DFT results

Task: estimate the RPBE result for In segregant at the Σ3 (111)[1-10] STGB in bcc Mo (one solute atom per 0.69 nm²) (remark: the same calculation in r2SCAN missed its lab check).
Answer: min E$_{seg}$ vs. substitutional solute in bulk Mo (E$_{seg}$ < 0: segregation favored) -1.08 eV